| Compound | Space group | System | Functional | Electron effective mass [electron masses] |
|---|---|---|---|---|
| MgZnO2 | P3m1 | +1% biaxial strain in the (10-10) plane | DFT-PBEsol | 0.24 |